AlCoSn [No. 107] / DFT (PBEsol) / average volume per atom 15.3 Å^3/atom
wolframite-type InNbO$_{4}$, -2% biaxial strain in the (001) plane / AM05 / computed E$_{g}$ (direct) 3.434 eV